{"formula": "KNaI2Cl4", "sg": "P-1", "xc": "DFT (LDA)", "remark": "doubtful: it includes the strain energy of another functional's geometry", "energy relative to the composition-weighted average of KICl2 and NaICl2 in their C2/c forms [meV/atom]": 2.014}